Simulation summary

Calculations on CaZnSi₂N₄ in I4̄ with DFT (PBEsol) yield a calculated energy band gap of 2.8 eV.
With DFT (LDA), we obtain for HfTi₃Zn₂ in P4mm a calculated energy band gap of 0.0 eV.
Calculations on HfPd₅Zn in P4/mmm with SG4 yield a calculated energy band gap of 0.0 eV.
With hybrid DFT (HSE06), we obtain for Ca₄BiTe₂Br in I4/mmm a calculated energy band gap of 1.8 eV.
With HSE06+D3(BJ), we obtain for AsSeBr in R3m a calculated energy band gap of 1.5 eV.
With HSE12s, we obtain for In3Al2N2As3 in R3m (on the lattice of In3Al2N2P3) a calculated energy band gap of 0.0 eV.
Calculations on BaPdZn₂Si in I4mm (+4.5% shear deformation between [110] and [001]) with HISS yield a calculated energy band gap of 0.0 eV.
With hybrid DFT (HSE06), we obtain for YZr₂Au in P4mm (in the YZr₂Ni lattice) a calculated energy band gap of 0.0 eV.
With HISS, we obtain for Ta2PdSi2 in Immm a calculated energy band gap of 0.0 eV.
With WC, we obtain for AuHg₂BSe₂S₂ in Pmn2₁ a calculated energy band gap of 0.4 eV.
With DD-PBE0, we obtain for CaPtH₄ in Immm a calculated energy band gap of 2.0 eV.
Calculations on CrGeS₂ in R3̄m (in the CrSnS₂ lattice) with DFT (LDA) yield a calculated energy band gap of 0.0 eV.
Calculations on Ag2MgHgF6 in R-3 with QSGW yield a calculated energy band gap of 5.6 eV.
With PBEsol+DMFT, we obtain for lutetium titanate in C2/m (under uniaxial strain of +1.5% in the [001] direction) a calculated energy band gap of 5.3 eV.
With r2SCAN+D4, we obtain for wurtzite zinc selenide (biaxial ε∥ = -4.5%, (101̄0) plane) a calculated energy band gap of 2.0 eV. As measured, unstrained ZnSe (wurtzite, P63mc) has a band gap of 2.8 eV.
With hybrid DFT (HSE06), we obtain for BaAu₂AgZn₂ in P3̄m1 a calculated energy band gap of 0.0 eV.
Calculations on RhAgCu4 in P4/mmm with DFT (r2SCAN) yield a calculated energy band gap of 0.0 eV.
With hybrid DFT (HSE06), we obtain for TiAg₂Sb in P4/mmm (in the TiCu₂Sb lattice) a calculated energy band gap of 0.0 eV.
Calculations on chalcopyrite zinc germanium arsenide (under uniaxial strain of -2% in the [100] direction) with hybrid DFT (HSE06) yield a calculated energy band gap of 1.0 eV. Experiment gives unstrained ZnGeAs2 (I-42d) a band gap of 1.16 eV (thermal gap, extrapolated to 0 K, conductivity).
With HSEsol, we obtain for TaNbO₂Br₄I₂ in Cm (+1.6% strain along [001], no Poisson relaxation) a calculated energy band gap of 1.7 eV.
With hybrid DFT (HSE06), we obtain for CaAu₂Al in P6₃/mmc a calculated energy band gap of 0.0 eV.
Calculations on In₃GaS₄ in R3m (in the In₃GaSe₄ lattice) with rVV10 (remark: doubtful: the gap is so narrow that the bands may be crossed or inverted) yield a calculated energy band gap of 0.1 eV.
Calculations on ScGa₃N₃As in P3m1 with M06-SX yield a calculated energy band gap of 0.0 eV.
Calculations on BaPt₂As in I4̄2d (external pressure of 1.5 GPa) with HISS yield a calculated energy band gap of 0.0 eV.